An O atom (bonded to 4 In; 3.11 Å from the defect) at interstitial H (charge -1; as H on metal; nearest metals In at 1.8 Å, Zn at 2.2 Å, In at 2.8 Å, In at 3.2 Å and In at 3.2 Å) in In-Ga-Zn oxide (amorphous, 10:1:1 metal atomic ratio) was studied in HSE06 on r²SCAN geometries (remark: such values missed their lab check; a learned potential made the glass; usually not the lowest form at this charge; includes a lasting rearrangement of the glass), where its oxygen-17 quadrupolar coupling C_Q equals 1.55 MHz.
a bilayer of PtSSe (Se-Pt-S from the bottom) on GaS with its upper layer shifted 7/12 of the cell's long diagonal from AbbA AcB stacking (letters read from the bottom, capitals for anions, all layers strained to one lattice, AbbA BaC stacking at 1/3) was studied in r²SCAN+rVV10 (remark: not checked against measurements), where its relative energy ΔE referenced to AbbA BaC stacking equals 12.31 meV per unit cell, its distance from the top atomic plane of the lower layer to the bottom atomic plane of the upper layer equals 3.282 Å and its electrostatic potential of the top vacuum region relative to the bottom one equals -836.6 mV.